First-principles data

DFT (PBE) predicts that B2CrTi2 (space group P4/mbm, no. 127) has a lowest optical phonon at the zone centre (negative if imaginary) of 179.4 cm⁻¹.